1T-VS2 (P-3m1) by r²SCAN+rVV10 → electron occupation of the 3d subshell per vanadium atom 3.7, band center ε_3d − EF of occupied V states -3.00 eV, electron occupation of the 3p subshell per sulfur atom 4.4, band center ε_3p − EF of occupied S states -3.54 eV
La₂Cu₃Zn₄Ga (P4̄m2) by DFT-r2SCAN → R at λ = 450 nm 58 %, R at λ = 550 nm 59 %, R at λ = 633 nm 68 %, R at λ = 650 nm 68 %
LiBa₂B₅O₁₀ (P2₁/m) by DFT-r2SCAN → magnitude of e²qQ/h at the Ba site 44.5 MHz, highest Ba NQR frequency 25.0 MHz
DyNiGa (Pnma) by DFT-r2SCAN → electron occupation of the 5d subshell per dysprosium atom 2.2, band center ε_5d − EF of occupied Dy states -2.46 eV, electron occupation of the 3d subshell per nickel atom 8.8, band center ε_3d − EF of occupied Ni states -1.88 eV, electron occupation of the 4s subshell per gallium atom 1.2, band center ε_4s − EF of occupied Ga states -6.70 eV
RhPd₃Pt₂ (P4/mmm) by DFT-r2SCAN → interband ε2 averaged over 800–2500 nm 60
K4IrO6 (R-3c), 193Ir Mössbauer spectrum by DFT-r2SCAN → iridium isomer shift referenced to metallic iridium 2.30 mm/s
La₂Ni₄ZnAs₃ (P4̄m2) by DFT-r2SCAN → interband ε2 at 3 eV 9.3, interband ε2 at 5 eV 8.9
Hg2PuCl8 (P-1) by DFT-HSE06 → calculated smallest valence-to-conduction band separation at the same k-point 2.19 eV
C₆H₆KLiO₇ (P1̄) by r²SCAN+rVV10 → dNN(H–O) 0.97 angstrom, dNN(H–C) 1.09 angstrom, dNN(C–O) 1.23 angstrom, dNN(Li–O) 1.86 angstrom, dNN(K–O) 2.68 angstrom
ScHfGe₄ (Amm2) by DFT-r2SCAN → interband ε2 at 0.5 eV 58, interband ε2 at 0.75 eV 31, interband ε2 at 1 eV 36, interband ε2 at 1.25 eV 38, interband ε2 at 1.5 eV 33, interband ε2 at 2 eV 22
Y₂PS (R3̄m) by DFT-r2SCAN → formation enthalpy -2.1 eV atom⁻¹
MgZr4Cu (P4/mmm) by DFT-r2SCAN → average Bader volume of Mg 11.4 Å³, average Bader volume of Zr 24.2 Å³, average Bader volume of Cu 19.5 Å³
MgZnNiMnTi₄O₁₂ (P1) by r²SCAN+U → TN 3.7 K, mean-field ordering temperature 5.3 K, Curie–Weiss θ -8.2 K, energy span of the magnon dispersion 1.5 meV, maximum magnon velocity 0.56 km s⁻¹, magnon velocity (minimum) 0.21 km s⁻¹
TiNiIrZn (I4̄m2) by DFT-r2SCAN → formation enthalpy -0.6 eV atom⁻¹
In₂PaNbO₈ (Cmmm) by DFT-r2SCAN → formation enthalpy -2.7 eV atom⁻¹
Ni₄PtCu (Cmmm) by DFT-r2SCAN → R at λ = 450 nm 61 %, R at λ = 550 nm 68 %, R at λ = 633 nm 72 %, R at λ = 650 nm 72 %